HSE06 gives Al_Si in tetragonal CaMnRuSi2 [I-4m2, #119] (on 1 of 10 sublattice sites) a DOS near E_F (about ±0.4 eV) of 0.356 states/eV per atom, a spin polarization ratio near the Fermi energy of -16.55 %, a M_tot per cell of 15.4 Bohr magnetons and a highest spin moment of any atom of 3.766 Bohr magnetons.
PET-OMat-S (machine-learned potential) predicts that Pt_Ag× (site 1 of 2) in rhombohedral Pt3Ag4 [R3, #146] (28-site supercell, μ_Ag at the Ag-rich limit) has a defect formation enthalpy ΔH_f of -0.07 eV.